First-principles data

MS-B86bl run on Ba2O8Zr3 (space group C2/m, no. 12), neutral lithium at an interstitial site (Li_i), 26-atom cell, μi = μi(pure element) (remark: doubtful: it includes the strain energy of another functional's geometry) finished: defect formation energy = 1.28 eV
AM05 run on Ge4Si3 (space group I-4m2, no. 119), neutral missing germanium atom (V_Ge) (site 5 of 5), Si-rich limit, 70-atom supercell (remark: doubtful: it includes the strain energy of another functional's geometry) finished: defect formation energy = 2.33 eV
r2SCAN+SOC run on La2RhSi3 (space group P6/mmm), neutral La-on-Rh antisite, 24-atom cell, from the pure elements (remark: doubtful: it includes the strain energy of another functional's geometry) finished: defect formation energy = 3.64 eV
DFT (r2SCAN) run on ordered Sr0.25Ca0.75Ag (space group Pmm2, no. 25), neutral missing strontium atom (V_Sr), 32-atom cell, μi = μi(pure element) finished: defect formation energy = 1.99 eV
hybrid DFT (HSE06) run on CdPbSe4Sn2 (space group P2/m, no. 10), neutral cadmium on the tin site (Cd_Sn) (site 2 of 2), 32-atom cell, μi = μi(pure element) (remark: doubtful: it includes the strain energy of another functional's geometry) finished: defect formation energy = -0.58 eV
r2SCAN+rVV10 run on Cd3O7Zn4 (space group R3m, no. 160), neutral missing cadmium atom (V_Cd) (site 2 of 3), 42-atom cell, μi = μi(pure element) (remark: doubtful: it includes the strain energy of another functional's geometry) finished: defect formation energy = 5.55 eV
SevenNet-l3i5 (machine-learned potential) run on ordered Na0.5Li0.5NbSe2 (space group P-3m1, no. 164), neutral niobium interstitial (Nb_i), 32-atom cell, μi = μi(pure element) finished: defect formation energy = 2.47 eV
DFT (r2SCAN) run on AlInScY (space group P4mm, no. 99), neutral scandium on the yttrium site (Sc_Y), 32-atom cell, μi = μi(pure element) finished: defect formation energy = 0.20 eV
hybrid DFT (HSE06) run on In3SbSe2 (space group I4/mmm), neutral Se-on-Sb antisite, 30-atom cell, from the pure elements (remark: doubtful: it includes the strain energy of another functional's geometry) finished: defect formation energy = -0.69 eV
DFT (PBEsol) run on MoNiAu2 (space group P4mm), neutral Mo vacancy, 32-atom cell, from the pure elements finished: defect formation energy = 1.84 eV
rev-vdW-DF2 run on TaMoS3Se (space group P-3m1), neutral Se vacancy, 36-atom cell, from the pure elements (remark: doubtful: it includes the strain energy of another functional's geometry) finished: defect formation energy = 2.46 eV
PET-OMat-S (machine-learned potential) run on CuRb2S4Ta (space group Fddd, no. 70), neutral missing sulfur atom (V_S), 32-atom cell, μi = μi(pure element) finished: defect formation energy = 3.47 eV
DFT (PBEsol) run on RuV3 (space group Fm-3m, no. 225), neutral missing vanadium atom (Va_V) (next to 4 Ru and 4 V), Ru-rich limit, 32-atom supercell finished: defect formation energy = 3.23 eV
DFT (LDA) run on Ga6RhSr (space group P4/mmm, no. 123), neutral missing gallium atom (V_Ga) (5-fold site), 32-atom cell, μi = μi(pure element) (remark: doubtful: it includes the strain energy of another functional's geometry) finished: defect formation energy = 1.40 eV
DFT (r2SCAN) run on ordered Rb1.5Na0.5BeF4 (space group P-3m1, no. 164), neutral missing fluorine atom (V_F) (5-fold site), 28-atom cell, μi = μi(pure element) finished: defect formation energy = 7.17 eV
r2SCAN+SOC run on As5Cu6Sr2 (space group I4/mmm, no. 139), neutral copper on the arsenic site (Cu_As) (site 2 of 3), 26-atom cell, μi = μi(pure element) (remark: doubtful: it includes the strain energy of another functional's geometry) finished: defect formation energy = 0.86 eV
DFT (r2SCAN) run on MgZrPdAg (space group F-43m), neutral Mg vacancy, 32-atom cell, from the pure elements finished: defect formation energy = 2.29 eV
WC run on LaRu2Ga3 (space group P6/mmm), neutral Ru vacancy, 36-atom cell, from the pure elements (remark: doubtful: it includes the strain energy of another functional's geometry) finished: defect formation energy = 0.61 eV
DFT (r2SCAN) run on InSSbSe2, neutral selenium on the indium site (Se_In) in a sheet, 35-atom cell, μi = μi(pure element) finished: defect formation energy = 2.53 eV
TPSS run on ordered Sn0.125Ge0.3125Si0.5625 (space group P1, no. 1), neutral missing silicon atom (V_Si) (site 4 of 9), 32-atom cell, μi = μi(pure element) (remark: doubtful: it includes the strain energy of another functional's geometry) finished: defect formation energy = 1.19 eV
DFT (PBEsol) run on LiO7P2Ti (space group P21, no. 4), neutral missing oxygen atom (V_O) (site 6 of 7), 44-atom cell, μi = μi(pure element) finished: defect formation energy = 4.28 eV
PET-OMAD-S (machine-learned potential) run on ordered InAs0.75Sb0.25 (space group P-4m2, no. 115), neutral missing antimony atom (V_Sb), 32-atom cell, μi = μi(pure element) finished: defect formation energy = 2.00 eV
DFT (PBEsol) run on AuNbZr2 (space group P4/mmm, no. 123), neutral missing niobium atom (V_Nb), 32-atom cell, μi = μi(pure element) finished: defect formation energy = 1.68 eV
optB86b-vdW run on AgLa2P4Pd3 (space group P-4m2, no. 115), neutral missing palladium atom (V_Pd) (4-fold site), 40-atom cell, μi = μi(pure element) (remark: doubtful: it includes the strain energy of another functional's geometry) finished: defect formation energy = 1.35 eV
DFT (r2SCAN) run on Mg2TeO5 (space group C2/c), neutral Mg-on-Te antisite, 48-atom cell, from the pure elements finished: defect formation energy = 3.28 eV
SevenNet-l3i5 (machine-learned potential) run on AgAu2 (space group I4/mmm, no. 139), neutral missing silver atom (V_Ag), Ag-rich limit, 27-atom supercell finished: defect formation energy = 0.71 eV
OFR2 run on As2SSe2 (space group R-3m, no. 166), neutral lithium at an interstitial site (Li_i), 35-atom cell, μi = μi(pure element) (remark: doubtful: it includes the strain energy of another functional's geometry) finished: defect formation energy = -0.78 eV
HSE06+D3(BJ) run on NbSn2S6 (space group R-3), neutral Sn interstitial, 36-atom cell, from the pure elements (remark: doubtful: it includes the strain energy of another functional's geometry) finished: defect formation energy = -0.79 eV
SOGGA run on Nb2CN (space group P-6m2), neutral Nb vacancy (next to 6 N), 32-atom cell, from the pure elements (remark: doubtful: it includes the strain energy of another functional's geometry) finished: defect formation energy = 3.81 eV
MACE-MPA-0 (machine-learned potential) run on Ni5Si3 (space group P63/mcm, no. 193), neutral missing silicon atom (V_Si), Ni-rich limit, 32-atom supercell finished: defect formation energy = 0.03 eV
hybrid DFT (HSE06) run on HfS2Se2V, neutral missing vanadium atom (Va_V) in a sheet, 36-atom cell, μi = μi(pure element) (remark: doubtful: it includes the strain energy of another functional's geometry) finished: defect formation energy = 6.19 eV
DFT (PBEsol) run on Zr3NbAl2C2 (space group P3m1), neutral Zr-on-Nb antisite, 32-atom cell, from the pure elements finished: defect formation energy = -0.34 eV